Computed values

[r2SCAN+rVV10 on rescaled rev-vdW-DF2 geometries] Si-terminated TaSi2(10-12) with one Ta atom 1.2 Å below the surface replaced by P, P relaxes off the site (remark: the same calculation in rev-vdW-DF2 missed its lab check on pure metals; metastable, as the impurity lies lower away from the site; reference state: metastable, as a structure with a displaced host atom lies lower): segregation energy (from the like site 4.2 Å deep, negative if this site is favored) = -1.67 eV
[DFT (r2SCAN)] NbAs (space group I41md), free-standing 1.18 nm thick (001) film, 8 atomic layers, unlike faces with the top one Nb-terminated, with 8.3 O atoms/nm² adsorbed in an ordered layer on the top face, 300 K, current along the less conductive in-plane <100> axis (remark: not checked against measurements; for the clean film: magnetic here, unlike the bulk, perhaps spuriously): ratio to the clean film's ballistic conductance (along the same crystal direction) = 1.04
[r2SCAN+rVV10//rev-vdW-DF2] the reaction Al(CH2CHCH2)* → Al* + CH2CHCH2* on Al/Ni-terminated NiAl(110) (remark: this method puts whole depositions too far uphill): reaction energy (each species adsorbed separately) = 0.86 eV
[r2SCAN+rVV10] α-cristobalite SiO2(101) with 4.9 single Si-OH groups per nm², reaction O-Hf(NEtMe)3* → O-Hf(NEtMe)(NMeCHMe)* + HNEtMe (hydrogen transfer between ligands; following O-H* + Hf(NEtMe)4 → O-Hf(NEtMe)3* + HNEtMe; the grafted Hf is bonded to one O and one OH of the surface), 1.63 nm² cell: Bader charge of the reacting Hf atom at the transition state = 2.50 e, Bader charge of the reacting C atom at the transition state = -0.01 e, Bader charge of the reacting H atom at the transition state = 0.32 e, Bader charge of the reacting N atom at the transition state = -1.23 e
[ωB97M-V/C-PCM//B3LYP-D4] splitting of the Zn(OH)(H2O)2-OZn(OH)(H2O)2 cluster at its Zn-O linkage by HF2⁻ in aqueous medium (model for IGZO, ITO and other In, Ga, Zn or Sn oxides), 3 further explicit waters, etchant at 1 mol/L, a path on which the metal first binds the new group (remark: this method missed its lab check; the change with temperature is unreliable; the metal has fewer neighbors than in many solids, so may react far more easily than its film; the metal may hold too few waters; ωB97M-V's barriers on metals are below measured ones; forms with a further bridge, which can be much lower, were left out): log10 of the Eyring rate per bond in s⁻¹ (80 °C, 1 mol/L of etchant) = 6.5
[RPBE//rev-vdW-DF2] hydrogen transfer from adsorbed SiH3Br to the Si-terminated TiSi(210) surface (b < c < a setting) to form adsorbed SiH2Br (remark: not checked against measurements): reaction energy (each species adsorbed separately) = 0.05 eV
[ωB97M-V without VV10//ωB97X-D3(BJ)] gaseous TaF5(SMe2), name: (dimethyl sulfide)pentafluorotantalum (remark: not checked against measurements): mean static electronic polarizability = 13.0 Å³
[RPBE + defect scattering theory] TiSi2 (space group Cmcm), off-center F on the Si site, the 4c Si site whose nearest neighbor is Si at 2.38 Å (remark: not checked against measurements): residual resistivity in the dilute limit (averaged over directions) = 62.2 μΩ cm per at.%
[ωB97M-V//ωB97X-D3(BJ)] the gas-phase dissociation RuF3⁻ → RuF2⁻ + F (remark: not checked against measurements): dissociation energy at 0 K = 4.17 eV
[rev-vdW-DF2] Cd on In's site in free-standing monolayer InSe (remark: a lower bound, as the guest's own compounds aren't counted; not checked against measurements): formation energy when neutral (In-rich, with Cd from hcp Cd) = 0.89 eV, formation energy when neutral (Se-rich, with Cd from hcp Cd) = 0.00 eV
[DLPNO-CCSD(T)/CBS//B3LYP-D4 plus ωB97M-V/SMD solvation] hydrolytic cleavage of the Si-C bond in aqueous Si(OH)3-CH3 (a cluster representing a low-k OSG dielectric), 3 further explicit waters, in pure water, associative path (remark: this method missed its lab check): Gibbs energy of the reactant complex relative to the separated reactants (25 °C) = 14.8 kJ/mol, Gibbs energy of the intermediate relative to the separated reactants (adduct, 25 °C) = 121.7 kJ/mol, Gibbs energy of the second transition state relative to the separated reactants (Si-C breaks and H transfer, 25 °C) = 220.0 kJ/mol, Gibbs energy of the product complex relative to the separated reactants (25 °C) = -75.9 kJ/mol
[DFT (r2SCAN)] H segregant at the Σ11 (113)[1-10] STGB in fcc Rh, one solute atom per 0.84 nm² (remark: this method missed its lab check): segregation energy from an interstitial site in bulk Rh (negative if bound) (most stable site) = -0.17 eV
[harmonic transition-state theory on optB88-vdW//rev-vdW-DF2] reaction Mo(C6H6)2* → Mo(cyclo[CCHCHCHCHCH])(C6H6)* + H* on Si-terminated tetragonal MoSi2(112) precovered with 15.7 Si per nm², 1.65 nm² cell (remark: the same calculation in rev-vdW-DF2 missed its lab check on clean surfaces' barriers; the surface itself rearranges; the layer rearranges into a lower form than its reference; the search may have missed a lower arrangement of the layer; the layer is metastable; the barrier may be too low, as DFT didn't follow the whole path; no saddle, as the path falls straight to the products; may be too fast, as any rise to the separated fragments isn't counted): log10 of the forward rate constant in s⁻¹ (200 °C) = 13.0, log10 of the forward rate constant in s⁻¹ (300 °C) = 13.1, log10 of the forward rate constant in s⁻¹ (400 °C) = 13.1, log10 of the reaction probability per collision from the gas (300 °C) = 0.0
[B3LYP-D4/C-PCM] the first transition state in the aqueous cleavage of the Ge-S bond of GeH2(OH)-SGeH3 (a cluster model of GeS2) by OH⁻, 3 further explicit waters, etchant at 1 mol/L, associative path; at this point: Ge-O forms and H transfer: Ge-S distance (bond to the leaving group) = 2.380 Å, magnitude of the imaginary frequency = 692 cm-1, Ge-O distance (forming bond) = 2.222 Å, angle between the forming bond and the bond to the leaving group = 177 degrees
[hybrid DFT (HSE06)] wurtzite Al0.67Sc0.33N containing 2.08 at.% indium relative to total cations, stress-free, one quasi-random Al31Sc16InN48 cell (remark: the same calculation in r2SCAN+rVV10 missed its lab check): electromechanical coupling kt² = 20.9 %
[HSE06 on r2SCAN+rVV10 geometries] polar o-phase (Pca21) HfO2 (001) film with 6 layers of metal ions and vacuum on both sides, polar axis c, at +1.5% biaxial strain, with 1 × (OH⁻ added on the positive face and H⁺ added on the negative face) per 27 Å² cell (remark: not checked against measurements; sensitive to the arrangement of H): vacuum level at the polarization's positive face minus that at its negative face = 0.36 eV
[r2SCAN+rVV10] w-AlN(0001) capacitor (Ir(110) electrodes, shorted, V = 0), 8 cation planes thick, fcc Ir strained to fit the film, abrupt single-domain model, at the interface that the polarization points toward (remark: not checked against measurements): distance from the film's outermost cations to the electrode's first plane = 2.03 Å, buckling of the electrode's first plane = 0.11 Å, Bader charge of the nearer half of the electrode = -6.68 e/nm², mean Bader charge of the film's outermost N = -2.32 e, greatest height of the film's N beyond its outermost cations = -0.54 Å
[HSE06 on r2SCAN geometries] In-Ga-Zn oxide (amorphous, 3:1:2 metal atomic ratio), O atom (bonded to 1 In and 3 Zn; 3.39 Å from the defect) at an O vacancy holding one H (charge +1; as H on metal; the missing O was bonded to 1 In, 1 Ga and 2 Zn; nearest metals Zn at 2.0 Å, Zn at 2.0 Å, In at 2.5 Å, Ga at 2.9 Å and Ga at 3.2 Å) (remark: such values missed their lab check; a learned potential made the glass): quadrupole coupling C_Q of ¹⁷O = 2.33 MHz
[PBEsol ΔSCF on r2SCAN+rVV10 geometries] amorphous InGaZnO4 with a surface OH density of 6.9 nm⁻², Hf atom (bonded to 4 N, and to O of the surface) of intact adsorbed Hf(NMe2)4, coverage 0.86 per nm² (remark: its lab check passed, but had no case like this; one small patch, and a learned potential made the glass; the surface is metastable, as it has a lower form; its calibration, in a metal, may not carry over; less sure for a transition metal in a compound): core-level Hf 4f7/2 binding energy (from the vacuum level of the adsorbate-free surface, calibrated to one measured line) = 19.87 eV
[r2SCAN+rVV10] complex of Nb_Mo and a nearby H adatom in unsupported monolayer 2H-MoS2 (remark: the same atoms are lower as another defect; a lower bound, as the guest's own compounds aren't counted; not checked against measurements): formation energy when neutral (Mo-rich, with Nb from bcc Nb and H from H2 gas) = -0.30 eV, formation energy when neutral (S-rich, with Nb from bcc Nb and H from H2 gas) = -3.08 eV
[r2SCAN ΔSCF on r2SCAN+rVV10 geometries] RuAl(110) (clean surface), Cl atom (in Cl2Si; bonded to Si) of reacted SiCl4 (split into Cl2Si (on Ru) and 2 × Cl (on Al and Ru)), coverage 1.00 per nm² (remark: not checked against measurements; other products may be lower): core-level Cl 2p3/2 binding-energy shift (relative to Cl bonded to Si in gaseous SiCl4, after adding the adsorbate-free surface's work function) = -2.72 eV, initial-state part of the Cl 2p3/2 shift (relative to Cl bonded to Si in gaseous SiCl4, after adding the adsorbate-free surface's work function) = -0.28 eV, final-state (screening) part of the Cl 2p3/2 shift (relative to Cl bonded to Si in gaseous SiCl4, after adding the adsorbate-free surface's work function) = -2.44 eV
[hybrid DFT (HSE06)] fluorine incorporated in place of oxygen in an amorphous oxide of In, Ga and Zn in the atomic ratio 1:2:1, at an O site originally bonded to Zn at 1.99 Å, In at 2.16 Å, Ga at 2.18 Å, In at 2.23 Å (remark: a learned potential made the glass; not checked against measurements; one site in one model; includes a lasting rearrangement of the glass): transition level below conduction band (+1/-1) = -0.47 eV
[PBEsol on HSE06 geometries] rutile SnO2 (space group P42/mnm), N on O's site next to a vacancy of O, charge +2, spin 1/2, about C2v symmetry, nucleus: O with 3 Sn at 1.96 to 2.06 Å, 3.32 Å from the atom with the most spin, mean of 2 alike: isotropic ¹⁷O hyperfine coupling a = 0.72 MHz, axial ¹⁷O hyperfine coupling b (A∥ = a + 2b) = 0.07 MHz, quadrupole coupling eQVzz/h of ¹⁷O = 6.32 MHz, net spin on the atom (in its Voronoi cell) = -0.002 electrons
[HSE06 on r2SCAN geometries] amorphous In-Zn-O with In:Zn = 1:3, O atom (bonded to 4 Zn; 3.66 Å from the defect) at interstitial H (charge -1; as a hydroxyl; nearest metals Zn at 2.3 Å, Zn at 2.4 Å, Zn at 2.5 Å, Zn at 2.7 Å and Zn at 2.9 Å) (remark: such values missed their lab check; a learned potential made the glass; it may ionize in a larger cell; metals trap two of the electrons, and in HSE06 such forms are almost never as stable as charge +1; includes a lasting rearrangement of the glass; the sign means little, as η is near 1): quadrupole coupling C_Q of ¹⁷O = -3.30 MHz
[r2SCAN + SOC] ScIrGe (space group Pnma), r2SCAN structure, axes b < a < c: ballistic conductance per area (across the (111) plane) = 0.145 ×10¹⁵ S/m²
[r2SCAN+rVV10] polar Pca2₁ Hf0.5Zr0.5O2 with cation-site fractions of 12.5% La and 12.5% Nb, stress-free, one quasi-random Hf12Zr12La4Nb4O64 cell, uniform polarization reversal through the tetragonal structure: mean travel of the anions relative to the cations = 0.536 Å, effective charge of an anion over its travel = -1.98 e
[r2SCAN + Landauer transport] molybdenum on the Co sublattice at the Σ11 (113)[1-10] symmetric tilt grain boundary in fluorite CoSi2, 2.13 solute atoms per nm² (remark: this method missed its lab check on pure metals' clean boundaries; may not be converged): specific resistance added to the clean boundary's = -0.080 fΩ m², specific resistance = 1.91 fΩ m², mean electron reflection probability = 60.5 %, Landauer conductance per area = 0.3169 ×10¹⁵ S/m²
[transition-state theory on r2SCAN+rVV10] amorphous GeO2, reaction Ge-O + HF → Ge-F + H-O of one molecule with one Ge-O bond, at one 1.76 Å bond picked for a low transition state, with the attacked Ge bonded to 4 O, and the leaving O to 2 Ge at an angle of 110° to the bond (remark: not checked against measurements; a learned potential made the glass; other bonds change too; may be several orders of magnitude too high; the attacked bond doesn't fully break; no tunnelling or back reaction): log10 of the rate constant in s⁻¹ (once the molecule is beside the bond, 25 °C) = 3.4, log10 of the rate per bond in s⁻¹ (in equilibrium with the gas at 1 bar, 25 °C) = 3.4
[DFT (PBEsol)] Ru self-adatom on Ru(0001) with 25 at.% Cu in the outermost layer (remark: the same calculation in r2SCAN+rVV10 missed its lab check on metal adatoms; the added element's arrangement is assumed): adsorption energy from the free atom (negative if bound) = -6.552 eV
[rev-vdW-DF2] unmodified copper (100), ordered monolayer of the phosphonic acid C10H6F17O3P (R-PO(OH)2 → RPO3* + H2, R = 1H,1H,2H,2H-perfluorodecyl), 3.16 molecules per nm², 1 per cell (remark: this kind of calculation missed its lab check; such tilts were far too large): tilt of the tails from the surface normal = 43 degrees
[r2SCAN+rVV10] OH-terminated amorphous Ta2O5 (4.7 OH nm⁻²), tricarbonyl(trimethylenemethane)ruthenium adsorbed on a full inhibitor layer of butanethiol (bound by BuSH + OH* → C4H9S* + H2O; 3.1 per nm²), less one molecule per cell,, 1.27 nm² cell (remark: one patch of a glass that a learned potential made; the slab has a lower form): shortest distance from the molecule's O to the surface's H = 2.13 Å, height of the precursor's Ru above the undisturbed layer's top heavy atom = -2.0 Å, net Bader charge of the adsorbed molecule = -0.01 e
[HSE06 on r2SCAN+rVV10 geometries] SnSe2/In2S3 heterobilayer with polar α-In2Se3-type In2S3, 1×1 on 1×1 cells, the polar layer strained to fit, the polar layer's dipole towards SnSe2, which lies on its fourfold side (remark: not checked against measurements): valence band maximum relative to the vacuum above (at 0.21 of the way from Γ to M) = -5.978 eV, share of the valence band maximum on layer 1 from the bottom = 100 %, share of the valence band maximum on layer 2 from the bottom = 0.00 %, conduction band minimum relative to the vacuum above (at M) = -5.055 eV, share of the conduction band minimum on layer 1 from the bottom = 2 %, share of the conduction band minimum on layer 2 from the bottom = 98 %